Within LDA, monoclinic ordered Ge0.5Sn0.5S0.75Te0.25 (Cm) is found to have a calculated energy gap of 0.24 eV.
Within vdW-DF-C09, tetragonal HgFeC4N4S4 (I-4) is found to have a calculated energy gap of 0.00 eV.
Within WC, cubic Nb6FePd (Pm-3) is found to have a calculated energy gap of 0.00 eV.
Within PBEsol+SOC, Ti2FeN (P63/mmc) (on the lattice of Hf2FeN) is found to have a calculated energy gap of 0.00 eV.
Within HSE06, monoclinic ordered LaTa0.5Nb0.5N2O (Pm) is found to have a calculated energy gap of 2.06 eV.
Within HSE06+D3(BJ), trigonal WTi2S2Se4 (P3m1) (keeping the WMo2S2Se4 lattice) is found to have a calculated energy gap of 0.40 eV.
hexagonal Ti4C2PSe (P-6m2) was studied in PBEsol, where its calculated energy gap equals 0.00 eV.
monoclinic HfTi2Zn2Al2 (P2/m) was studied in HSE12s, where its calculated energy gap equals 0.00 eV.
Within vdW-DF2, Nb2Ir2GaBi (I-42d) (on the lattice of Nb2Co2GaBi) is found to have a calculated energy gap of 0.39 eV.
Within LC-ωPBE, orthorhombic Sr2HgPAs (Cmc2_1) is found to have a calculated energy gap of 5.17 eV.
Within TPSSh, C20H10N4O2 (P-1) is found to have a calculated energy gap of 1.76 eV.
Within PBEsol+DMFT, MgFeCu2N (P4/mmm) is found to have a calculated energy gap of 0.00 eV.
Within AM05, cubic CoCu (Pm-3m) is found to have a calculated energy gap of 0.00 eV.
SrRh2SiGe (Cm) was studied in WC, where its calculated energy gap equals 0.00 eV.
Within rev-vdW-DF2, hexagonal Ti3Ru2Ga3 (P-62m) is found to have a calculated energy gap of 0.00 eV.
Within PBEsol, cubic Cs2PF6 (Fm-3m) (remark: doubtful: a missing or small moment may come from starting with too little spin, or none) is found to have a calculated energy gap of 0.00 eV.
orthorhombic Ag2ZrSe3 (Cmc2_1) was studied in r2SCAN, where its calculated energy gap equals 0.87 eV.
Within HISS, tetragonal SrMnSi (P4/nmm) is found to have a calculated energy gap of 0.00 eV.
tetragonal AuCu2Li (I-4m2) was studied in PBEsol, where its calculated energy gap equals 0.00 eV.
Within WC, trigonal LaLiCdAs2 (P3m1) (under biaxial strain of +1.5% in the (0001) plane) is found to have a calculated energy gap of 0.88 eV.
tetragonal silver gallium selenide (AgGaSe2) (P-4m2) was studied in HSE06, where its calculated energy gap equals 0.89 eV. As measured, AgGaSe2 (I-42d) has a band gap of 1.83 eV (direct).
rhombohedral K2CdSnCl6 (R3) (keeping the K2CdSnBr6 lattice) was studied in r2SCAN, where its calculated energy gap equals 2.82 eV.
Within HSE06, tetragonal AgCrTeF2 (P4/mmm) (120° spiral magnetic order) is found to have a calculated energy gap of 0.00 eV.
Within HSE06, V3GaC (Pm-3m) (on the lattice of Ti3GaC) is found to have a calculated energy gap of 0.00 eV.